Computed values

At the HSE level, Zn2SeTe (P3m1) shows a computed direct band gap of 1.564 eV. Experiment gives ZnSe0.5Te0.5 (alloy, F-43m) a band gap of 2.3 eV. According to DFT-LDA, Br6 Sn1 Zn1 (No. 148) has a reciprocal of the direction-averaged inverse hole effective mass of 0.446 m₀, a Voigt–Reuss–Hill shear modulus of 17.93 GPa, an aggregate Young's modulus Y (VRH) of 46.04 GPa, an elastic stiffness coefficient c$_{11}$ of 53.72 GPa and an elastic stiffness coefficient c$_{12}$ of 20.36 GPa.